According to r2SCAN + one-dimensional multiphonon theory with HSE06 coupling, Ga on Si's site next to Pt on Si's site in diamond cubic Si (Fd-3m) (net spin 1 μB at charge 0 and 0 μB at charge -1) (remark: the spin is unsure; from an extrapolated curve; other routes probably dominate; such values missed their lab check badly, and real capture can be far faster) has a direct multiphonon capture cross-section at 300 K (hole capture at charge -1) of 4.2e-19 cm². According to HISS + one-dimensional multiphonon theory with HSE06 coupling, Cd at the Si position in beta-Si₃N₄ (P6₃/m, No. 176) (total magnetic moment 1 μB for q = +1 and 2 μB for q = 0) (remark: the spin is unsure; a lower electronic state was found; one vibration describes it poorly; the carrier changes its orbital on the way; from an extrapolated curve; such values missed their lab check badly, and real capture can be far faster) has a direct multiphonon capture cross-section at 300 K (hole capture at charge 0) of 3.3e-24 cm². According to HSE06 + one-dimensional multiphonon theory, Te at the O position in beta-Ga₂O₃ (O site with 3 Ga ligands, mean bond length 1.91 Å, net spin moment 0 μB when the charge is +6 and 1 μB when it is +5, metastable geometry at charge +6) (remark: it has rearranged away from the named sites; the same atoms are lower as another defect; one charge is never the lowest (negative U); an unsure charge correction; from an extrapolated curve; other routes probably dominate; such values missed their lab check badly, and real capture can be far faster) has a direct multiphonon capture cross-section at 300 K (electron capture at charge +6) of 6.6e-16 cm², a direct multiphonon capture cross-section at 150 K (electron capture at charge +6) of 5.1e-16 cm², a direct multiphonon capture cross-section at 450 K (electron capture at charge +6) of 1.3e-15 cm², a direct multiphonon capture coefficient at 300 K (electron capture at charge +6) of 1.5e-08 cm³/s and an activation energy of the capture cross-section near 300 K (electron capture at charge +6) of 0.03 eV. At the DD-r2SCAN + one-dimensional multiphonon theory with HSE06 coupling level, a native C interstitial in 4H-SiC (N↑ − N↓ equivalent to 2 μB at q = 0 and 1 μB at q = -1, higher-lying local minimum at q = -1) (remark: the spin is unsure; such values missed their lab check badly, and real capture can be far faster) shows a direct multiphonon capture cross-section at 300 K (electron capture at charge 0) of 1.7e-15 cm². At the DD-r2SCAN + one-dimensional multiphonon theory with HSE06 coupling level, a defect pair of H at an interstitial site and N at an interstitial site in monoclinic HfO₂ (P2₁/c, No. 14) (N↑ − N↓ equivalent to 1 μB at q = -1 and 0 μB at q = -2, higher-lying local minimum at q = -2) (remark: one charge is never the lowest (negative U); the same atoms are lower as another defect; the host also self-traps holes; from an extrapolated curve; other routes probably dominate; near or past the s-wave limit, so it only shows fast capture; depends on where the coupling is taken; such values missed their lab check badly, and real capture can be far faster) shows a direct multiphonon capture cross-section at 300 K (hole capture at charge -2) of 2e-19 cm². According to DD-r2SCAN + one-dimensional multiphonon theory with HSE06 coupling, P at the O position in rock-salt MgO (total magnetic moment 0 μB for q = +3 and 1 μB for q = +2) (remark: it has rearranged away from the named sites; a lower electronic state was found; one charge is never the lowest (negative U); the carrier changes its orbital on the way; one vibration describes it poorly; from an extrapolated curve; other routes probably dominate; such values missed their lab check badly, and real capture can be far faster) has a direct multiphonon capture cross-section at 300 K (electron capture at charge +3) of 2.3e-20 cm². At the HISS + one-dimensional multiphonon theory with HSE06 coupling level, Sn on Ga's site next to a vacancy of N in wurtzite GaN (P63mc) (net spin 0 μB at charge +2 and 1 μB at charge +1) (remark: from an extrapolated curve; such values missed their lab check badly, and real capture can be far faster) shows a direct multiphonon capture cross-section at 300 K (electron capture at charge +2) of 1.1e-14 cm². At the r2SCAN + one-dimensional multiphonon theory with HSE06 coupling level, a defect pair of a Si-site vacancy and F at an interstitial site in zinc-blende SiGe (chemically ordered alloy, total spin moment of 2 μ_B in the -1 charge state and 1 μ_B in the -2 charge state) (remark: the same atoms are lower as another defect; the spin is unsure; one charge would lose its carrier to a band; such values missed their lab check badly, and real capture can be far faster) shows a direct multiphonon capture cross-section at 300 K (electron capture at charge -1) of 4.6e-18 cm². According to r2SCAN + one-dimensional multiphonon theory with HSE06 coupling, Au at an interstitial site in α-Al₂O₃ (R3̄c, No. 167) (N↑ − N↓ equivalent to 0 μB at q = +1 and 1 μB at q = 0, higher-lying local minimum at q = 0) (remark: one charge is never the lowest (negative U); it has rearranged away from the named sites; from an extrapolated curve; near or past the s-wave limit, so it only shows fast capture; such values missed their lab check badly, and real capture can be far faster) has a direct multiphonon capture cross-section at 300 K (electron capture at charge +1) of 5.4e-13 cm². At the r2SCAN + one-dimensional multiphonon theory with HSE06 coupling level, a Zn-site vacancy in wurtzite ZnO (P6₃mc, No. 186) (total magnetic moment 2 μB for q = 0 and 1 μB for q = -1) (remark: from an extrapolated curve; such values missed their lab check badly, and real capture can be far faster) shows a direct multiphonon capture cross-section at 300 K (electron capture at charge 0) of 3.7e-22 cm². According to r2SCAN + one-dimensional multiphonon theory with HSE06 coupling, a vacancy of In in InGaZnO4 (P2/m) (with its cations ordered, on the In site with 6 O neighbours at a mean 2.19 Å, net spin 1 μB at charge -2 and 0 μB at charge -3) (remark: from an extrapolated curve; near or past the s-wave limit, so it only shows fast capture; such values missed their lab check badly, and real capture can be far faster) has a direct multiphonon capture cross-section at 300 K (hole capture at charge -3) of 9e-15 cm². At the HSE06 + one-dimensional multiphonon theory level, interstitial K in α-quartz SiO2 (P3221) (net spin 1 μB at charge 0 and 0 μB at charge -1, in a metastable form at charge 0) (remark: one charge is never the lowest (negative U); from an extrapolated curve; other routes probably dominate; such values missed their lab check badly, and real capture can be far faster) shows a direct multiphonon capture cross-section at 300 K (hole capture at charge -1) of 3.3e-24 cm², a direct multiphonon capture cross-section at 450 K (hole capture at charge -1) of 3.8e-23 cm², a direct multiphonon capture coefficient at 300 K (hole capture at charge -1) of 1.9e-17 cm³/s and an activation energy of the capture cross-section near 300 K (hole capture at charge -1) of 0.13 eV. According to HSE06 + one-dimensional multiphonon theory, Os at the Zr position in monoclinic ZrO₂ (P2₁/c, No. 14) (total magnetic moment 3 μB for q = +1 and 2 μB for q = 0) (remark: the host also self-traps holes; other routes probably dominate; such values missed their lab check badly, and real capture can be far faster) has a direct multiphonon capture cross-section at 300 K (hole capture at charge 0) of 3.8e-24 cm², a direct multiphonon capture cross-section at 450 K (hole capture at charge 0) of 3.1e-23 cm², a direct multiphonon capture coefficient at 300 K (hole capture at charge 0) of 2.4e-17 cm³/s and an activation energy of the capture cross-section near 300 K (hole capture at charge 0) of 0.10 eV. According to DD-r2SCAN + one-dimensional multiphonon theory with HSE06 coupling, a vacancy in C (Fd3̄m, No. 227) (total magnetic moment 3 μB for q = -1 and 2 μB for q = -2) (remark: from an extrapolated curve; other routes probably dominate; such values missed their lab check badly, and real capture can be far faster) has a direct multiphonon capture cross-section at 300 K (electron capture at charge -1) of 1.9e-21 cm².